DFT results

Task: estimate the GGA-PBE result for neutral Sn on the Ge site (SnGe) (site 1 of 2) in SnHfGe2O8 (I-4) (24-atom supercell, elemental reference states).
Answer: formation energy E_f 0.60 eV

Q: What does MACE-MPA-0+D3(BJ) (machine-learned potential) give for a neutral Hf vacancy in HfPtS4 (C2/m) (36-atom cell, from the pure elements)?
A: The formation energy E_f is 5.96 eV.